* amorphous gallium-zinc oxide (1:1 Ga:Zn), O atom (bonded to 1 Ga and 3 Zn at 1.92 to 2.09 Å), quenched sample no. 5, free of defects: r²SCAN with semicore states (remark: such values missed their lab check; a learned potential made the glass) quadrupole coupling C_Q of ¹⁷O -2.51 MHz
* amorphous Ga2O3, O atom (bonded to 3 Ga at 1.85 to 1.92 Å) (the lower in coupling of 2 such), defect-free, quenched sample 6: r²SCAN with semicore states (remark: such values missed their lab check; a learned potential made the glass) quadrupole coupling C_Q of ¹⁷O 5.48 MHz